{"formula": "AcCuTe2", "sg": "R-3m, rhombohedral", "case": "Zr on the Ac site", "xc": "the study of a defect in HSE06 (with r²SCAN+rVV10's lattice and size correction)", "Zr donor level below the conduction band minimum (HSE06) [eV]": 1.26, "defect acceptor ionization energy EA − EV calculated with HSE06 [eV]": 2.46, "HSE06 ionization energy of the deepest defect level, measured from the nearer band edge [eV]": 1.26}
{"formula": "Sr3AlSb3", "sg": "Cmce", "case": "Zr on Al's site", "xc": "a hydrogen-like model (on r²SCAN+rVV10's band mass)", "remark": "a hydrogen-like estimate", "Zr donor level below the conduction band minimum (HSE06) [eV]": 0.03, "HSE06 ionization energy of the deepest defect level, measured from the nearer band edge [eV]": 0.03}